Task: estimate the PBEsol + non-self-consistent spin-orbit coupling on rescaled r2SCAN geometries result for a self-supporting film (orientation (110), thickness 2.32 nm) of Ir (iridium) (Fm-3m, No. 225) (17 atomic layers, 300 K, current along [001]) (remark: not checked against measurements).
Answer: width-normalized ballistic conductance at ΔE_F = -0.2 eV 30.2 G₀/nm, width-normalized ballistic conductance at ΔE_F = -0.1 eV 29.6 G₀/nm, width-normalized ballistic conductance at ΔE_F = +0.1 eV 31.2 G₀/nm and width-normalized ballistic conductance at ΔE_F = +0.2 eV 32.0 G₀/nm

Task: estimate the r2SCAN molecular dynamics result for one impact of a neutral 5 eV Cl atom on Si(100)-(2×1), with one Cl on each dimer atom (incident along the normal, aimed at a point 0.1 Å from the highest Si atom, on a line that passes 0.75 Å from Cl 1.9 Å above the top and 0.10 Å from Si at the top, slab at 0 K, at the moment of the greatest force on the projectile) (remark: one trajectory, not a mean).
Answer: force on the incident particle 8.7 eV/Å, projectile–nearest Cl distance 1.85 Å, depth of the impinging particle referenced to the topmost atom of the host (positive downwards) -3.44 Å and E_k(projectile) 1.86 eV

Task: estimate the hybrid DFT (HSE06) result for O-site N complexed with Hf-site Mg (NO–MgHf) in monoclinic hafnium oxide (charge +2, spin 1/2, on the O site with 3 Hf at a mean 2.08 Å, about C1 symmetry, nucleus: Hf with 7 O at 2.03 to 2.44 Å, 3.51 Å from the atom with the most spin) (remark: the isotropic part lacks core polarization).
Answer: ¹⁷⁷Hf HFC principal value A_ii (lowest in magnitude) 5.02 MHz, intermediate-magnitude principal value of the ¹⁷⁷Hf hyperfine tensor 5.04 MHz and ¹⁷⁷Hf HFC principal value A_ii (greatest in magnitude) 7.29 MHz

Q: What does r2SCAN+rVV10 give for the band of the symmetric C-H stretch of CH3 bonded to C (mixed with the symmetric C-H stretch of CH2 bonded to two C; one mode per cell) at the reacting site after the step N-H* + Si(nPr)Cl3 → N-Si(nPr)Cl2* + HCl on β-Si3N4(0001) with NH2 and NH coverages of 6.0 and 6.0 nm⁻² (1.5 nm² cell) (remark: such values missed their lab check in r2SCAN+rVV10; the product may have lower forms)?
A: The harm. freq. is 3011 1/cm, the anharmonicity-corrected wavenumber (Morse model) is 2882 1/cm and the harmonic frequency ω of the deuterated analog (D for H) is 2163 1/cm.

Task: estimate the HSE06 (relaxed in HSE06) result for H interstitial in amorphous In-Ga-Zn-O (In:Ga:Zn = 5:1:6) (162-atom sample no. 3) (remark: a learned potential made the glass; not checked against measurements; the RPA puts such levels lower in energy).
Answer: position of the (+1/-1) defect level below the bottom of the conduction band (energetically most favourable site for each charge, hydride centres only at -1) -1.05 eV and defect level +1/-1 below E_C (positive = below the CBM), with each charge state at its minimum-energy site -0.71 eV

Task: estimate the hybrid DFT (HSE06) result for a Zn-on-Ga antisite complexed with a Zn-on-Ga antisite (ZnGa–ZnGa) in InGaZnO4 (IGZO) (P2/m, No. 10) (Ga and Zn ordered in rows, charge +1, spin 3/2, about Cs symmetry, nucleus: In with 6 O at 2.16 to 2.23 Å, 3.14 Å from the atom with the most spin) (remark: the isotropic part lacks core polarization).
Answer: smallest-magnitude principal value of the ¹¹⁵In hyperfine tensor -11.1 MHz, A(¹¹⁵In) principal value (second largest in magnitude) -11.4 MHz and largest-magnitude principal value of the ¹¹⁵In hyperfine tensor -11.8 MHz

Task: estimate the scalar-relativistic CCSD(T) result for an isolated neutral Al–Hf atom pair (lowest electronic state found, classical scattering by the repulsive part of the potential, by centre-of-mass energy) (remark: not checked against measurements; less sure, as one determinant describes the pair poorly).
Answer: transport cross section at 100 eV 3.93 Å², transport cross section at 300 eV 2.33 Å², transport cross section at 1000 eV 1.18 Å² and transport cross section at 3000 eV 0.596 Å²

Task: estimate the RPBE on rescaled r2SCAN geometries result for the W_Cu–Cl_Cu defect pair in Cu (copper) (Fm-3m, No. 225) (108-site supercell, 2.47 Å apart, on lattice sites 2.53 Å apart, sharing 4 host neighbours) (remark: the same calculation in r2SCAN missed its lab check on indium's pairs in Cu and Ag).
Answer: binding energy E_b (positive values indicate an attractive interaction) -0.071 eV

Task: estimate the RPBE//rev-vdW-DF2 result for (CH3)3CN overlayer on Mo(321) (1.11 nm² cell) (remark: not checked against measurements).
Answer: average formation energy ΔE_form per adsorbed species at 0.9 adsorbates/nm², with gaseous CH4, NH3 and H2 as references 2.57 eV, average formation energy ΔE_form per adsorbed species at 1.8 adsorbates/nm², with gaseous CH4, NH3 and H2 as references 2.60 eV, average formation energy ΔE_form per adsorbed species at 2.7 adsorbates/nm², with gaseous CH4, NH3 and H2 as references 2.67 eV, average formation energy ΔE_form per adsorbed species at 3.6 adsorbates/nm², with gaseous CH4, NH3 and H2 as references 3.07 eV and average formation energy ΔE_form per adsorbed species at 4.5 adsorbates/nm², with gaseous CH4, NH3 and H2 as references 3.84 eV

Task: estimate the CCSD(T)//ωB97X-D3(BJ) result for the gas-phase ion-pair formation e⁻ + AlHEt → AlEt⁺ + H⁻ + e⁻ (remark: not checked against measurements).
Answer: reaction threshold energy from thermochemistry at 0 K 8.82 eV

Task: estimate the r2SCAN+rVV10 with PBEsol's Born charges and ε∞ result for perovskite CaZrO3 ((111) film at 0% biaxial strain, space group P21/c, pseudocubic axes a ≤ b ≤ c, single domain at 0 K and fixed strain) (remark: not checked against measurements).
Answer: through-thickness large-signal dielectric constant κ for a ±1 MV/cm field swing 39.1, field-induced polarization perpendicular to the film at 1 MV/cm 3.37 μC cm⁻² and dielectric energy storage density under a field of 1 MV/cm perpendicular to the film 1.70 J/cm³

Q: What does DFT (r2SCAN) give for an O atom (bonded to 1 In and 2 Zn; to 1 In and 3 Zn without the defect; 2.16 Å from the defect) at an O vacancy (charge +2; the missing O was bonded to 4 Zn; nearest metals Zn at 1.9 Å, Zn at 2.3 Å, Zn at 2.3 Å, Zn at 2.6 Å and Zn at 3.1 Å) in amorphous In-Zn oxide (In:Zn = 1:5) (remark: not checked against measurements; a learned potential made the glass; without the cell's charged background, about 0.2 eV higher per unit of positive charge; with the core hole its sign may differ)?
A: The initial-state contribution to the O 1s binding energy shift from the average over O atoms in the defect-free film is -0.17 eV and the initial-state O 1s core-level binding energy shift relative to the same atom in the defect-free structure is 0.28 eV.

Task: estimate the transition-state theory with Eckart tunneling on PBE0-D3(BJ)//ωB97X-D3(BJ) result for the gas-phase ligand exchange Rh(cod)Cp + AlH3 → RhH(cod) + AlH2Cp (cod: 1,5-cyclooctadiene) (remark: not checked against measurements; in ωB97M-V at 300 °C it's limited by the products' separation, so only an upper bound; one step's saddle wasn't found in DFT).
Answer: log₁₀ of the second-order rate constant (cm³ molecule⁻¹ s⁻¹) in the infinite-pressure limit at 100 °C -23.5, log₁₀ of the second-order rate constant (cm³ molecule⁻¹ s⁻¹) in the infinite-pressure limit at 200 °C -20.0, log₁₀ of the second-order rate constant (cm³ molecule⁻¹ s⁻¹) in the infinite-pressure limit at 300 °C -17.7 and log₁₀ of the second-order rate constant (cm³ molecule⁻¹ s⁻¹) in the infinite-pressure limit at 400 °C -16.1

Q: What does rev-vdW-DF2//r2SCAN+rVV10 give for HfCl4 adsorbed on a full inhibitor layer of 3-hexyne (bound by hexyne → C6H9* + ½ H2; 3.2 per nm²) on clean (0001) facet of Ru (1.57 nm² cell) (remark: not checked against measurements)?
A: The molecular E_ads, negative for exothermic adsorption is -0.40 eV.

Task: estimate the DFT-PBEsol result for H segregated to the coincidence interface between Ru(0001) and O-terminated alpha-quartz SiO2(0001) (one solute atom per 0.82 nm², matched at 13:4 surface cells, rotated by 13.9°, SiO2 strained by -0.9% and -0.9%) (remark: the same calculation in r2SCAN missed its lab check; an idealized interface, with no sites tried inside the SiO2; the fracture surfaces are metastable; the bare oxygen-rich face may have a lower form).
Answer: effect of solute on work of separation, per solute atom, Rice-Wang (positive = cohesion-enhancing, negative = embrittling), Ru-side fracture surface carrying the solute -0.22 eV

Q: What does RPBE on rescaled rev-vdW-DF2 geometries give for Mg in place of one Al atom 2.5 Å below the Al/Sc-terminated Al3Sc(111) surface (remark: the same calculation in rev-vdW-DF2 missed its lab check on pure metals)?
A: The substitution energy of Mg for Al relative to bulk Mg and bulk Al is 0.63 eV and the E_segr from a like site at 4.9 Å depth to this site (negative if exothermic) is 0.07 eV.